Computed values

amorphous InGaZnO4 of low density (5.53 g/cm³), O atom (bonded to 1 In and 2 Ga; 3.01 Å from the defect) at an O vacancy (charge +2; the missing O was bonded to 1 In, 1 Ga and 1 Zn; nearest metals Ga at 2.0 Å, Zn at 2.1 Å, In at 2.3 Å, Ga at 2.6 Å and Ga at 3.3 Å); HSE06 on r2SCAN geometries (remark: such values missed their lab check; a learned potential made the glass; includes a lasting rearrangement of the glass); quadrupole coupling C_Q of ¹⁷O 6.37 MHz
amorphous In-Ga-Zn oxide (In:Ga:Zn = 4:1:1), O atom (bonded to 4 In; 3.56 Å from the defect) at an O vacancy (charge 0; the missing O was bonded to 2 In and 1 Ga; nearest metals In at 1.6 Å, In at 1.8 Å, Ga at 2.8 Å, In at 3.2 Å and In at 3.9 Å); r²SCAN (remark: such values missed their lab check; a learned potential made the glass; includes a lasting rearrangement of the glass); quadrupole coupling C_Q of ¹⁷O -2.59 MHz; field-gradient asymmetry η 0.44
amorphous InGaZnO_x (In/Ga/Zn molar ratio 1/3/2), O atom (bonded to 2 Ga and 1 Zn at 1.86 to 1.93 Å), pristine, quenched model 5; HSE06 on r2SCAN geometries (remark: such values missed their lab check; a learned potential made the glass); quadrupole coupling C_Q of ¹⁷O 5.06 MHz
amorphous In-Ga-Zn oxide (In:Ga:Zn = 1:1:2), O atom (bonded to 1 In, 1 Ga and 1 Zn; 2.87 Å from the defect) at an O vacancy (charge 0; the missing O was bonded to 2 Ga and 1 Zn; nearest metals Ga at 1.6 Å, Ga at 1.6 Å, Zn at 2.4 Å, Zn at 3.2 Å and Zn at 3.6 Å); HSE06 on r2SCAN geometries (remark: such values missed their lab check; a learned potential made the glass); quadrupole coupling C_Q of ¹⁷O -3.28 MHz
amorphous In-Ga-O with In:Ga = 1:1, O atom (bonded to 2 In and 1 Ga; 2.67 Å from the defect) at interstitial H (charge +1; as a hydroxyl; nearest metals Ga at 2.4 Å, In at 2.6 Å, In at 2.6 Å, In at 2.9 Å and In at 3.2 Å); r²SCAN (remark: such values missed their lab check; a learned potential made the glass); quadrupole coupling C_Q of ¹⁷O 6.29 MHz; field-gradient asymmetry η 0.47
amorphous InGaZnO_x (In/Ga/Zn molar ratio 2/1/1), O atom (bonded to 3 In at 2.10 to 2.23 Å), pristine, quenched model 6; r2SCAN with semicore states (remark: such values missed their lab check; a learned potential made the glass); quadrupole coupling C_Q of ¹⁷O 3.44 MHz
amorphous InGaZnO_x (In/Ga/Zn molar ratio 10/1/1), O atom (bonded to 3 In; 3.64 Å from the defect) at an O vacancy (charge 0; the missing O was bonded to 4 In; nearest metals In at 2.0 Å, In at 2.0 Å, In at 2.5 Å, In at 3.0 Å and Zn at 3.4 Å); HSE06 on r2SCAN geometries (remark: such values missed their lab check; a learned potential made the glass; it may ionize in a larger cell); quadrupole coupling C_Q of ¹⁷O 5.00 MHz
amorphous In-Zn-O with In:Zn = 1:1, O atom (bonded to 2 In and 2 Zn at 1.97 to 2.09 Å), pristine, quenched model 2; r²SCAN (remark: such values missed their lab check; a learned potential made the glass); quadrupole coupling C_Q of ¹⁷O -1.23 MHz; field-gradient asymmetry η 0.45
amorphous InGaZnO_x (In/Ga/Zn molar ratio 1/1/4), O atom (bonded to 2 In and 2 Zn at 1.90 to 2.51 Å), pristine, quenched model 2; r2SCAN with semicore states (remark: such values missed their lab check; a learned potential made the glass; the sign means little, as η is near 1); quadrupole coupling C_Q of ¹⁷O -2.59 MHz
amorphous InGaZnO_x (In/Ga/Zn molar ratio 3/1/2), O atom (bonded to 4 In at 2.09 to 2.19 Å), pristine, quenched model 4; HSE06 on r2SCAN geometries (remark: such values missed their lab check; a learned potential made the glass); quadrupole coupling C_Q of ¹⁷O 2.35 MHz
amorphous InGaZnO_x (In/Ga/Zn molar ratio 4/2/3), O atom (bonded to 4 In at 2.20 to 2.40 Å), pristine, quenched model 3; LAK on r2SCAN geometries (remark: such values missed their lab check; a learned potential made the glass); quadrupole coupling C_Q of ¹⁷O -2.36 MHz
amorphous In-Zn oxide (In:Zn = 5:1), O atom (bonded to 2 In and 1 Zn at 1.93 to 2.03 Å), defect-free, quenched sample 1; HSE06 on r2SCAN geometries (remark: such values missed their lab check; a learned potential made the glass); quadrupole coupling C_Q of ¹⁷O 5.61 MHz
amorphous In-Ga-O with In:Ga = 1:5, O atom (bonded to 3 Ga; 3.36 Å from the defect) at interstitial H (charge +1; as a hydroxyl; nearest metals Ga at 2.4 Å, Ga at 2.6 Å, In at 2.7 Å, Ga at 2.9 Å and Ga at 3.6 Å); HSE06 on r2SCAN geometries (remark: such values missed their lab check; a learned potential made the glass); quadrupole coupling C_Q of ¹⁷O 5.05 MHz
amorphous In-Zn-O with In:Zn = 1:3, O atom (neighbours Zn at 1.93 Å (which has 4 O), Zn at 1.98 Å (4 O), Zn at 2.05 Å (4 O), In at 2.22 Å (6 O); 2.14 Å from the defect) at an O vacancy (charge +2; the missing O was bonded to 3 In and 1 Zn; nearest metals Zn at 1.7 Å, In at 2.6 Å, In at 2.7 Å, In at 2.8 Å and Zn at 3.2 Å); LAK on r2SCAN geometries (remark: such values missed their lab check; a learned potential made the glass; includes a lasting rearrangement of the glass); quadrupole coupling C_Q of ¹⁷O 2.02 MHz; field-gradient asymmetry η 0.47
amorphous InGaZnO_x (In/Ga/Zn molar ratio 2/1/2), O atom (bonded to 1 In, 1 Ga and 1 Zn; 3.11 Å from the defect) at an O vacancy (charge 0; the missing O was bonded to 2 In and 2 Zn; nearest metals Zn at 1.8 Å, In at 1.9 Å, Zn at 2.2 Å, In at 2.5 Å and In at 2.9 Å); LAK on r2SCAN geometries (remark: such values missed their lab check; a learned potential made the glass; it may ionize in a larger cell); quadrupole coupling C_Q of ¹⁷O -4.16 MHz
amorphous InGaZnO_x (In/Ga/Zn molar ratio 2/1/3), O atom (bonded to 2 In and 2 Zn; 3.99 Å from the defect) at an O vacancy holding one H (charge +1; as H on metal; the missing O was bonded to 2 In, 1 Ga and 1 Zn; nearest metals In at 2.1 Å, In at 2.3 Å, Ga at 2.3 Å, Zn at 3.0 Å and Zn at 3.4 Å); HSE06 on r2SCAN geometries (remark: such values missed their lab check; a learned potential made the glass); quadrupole coupling C_Q of ¹⁷O 3.43 MHz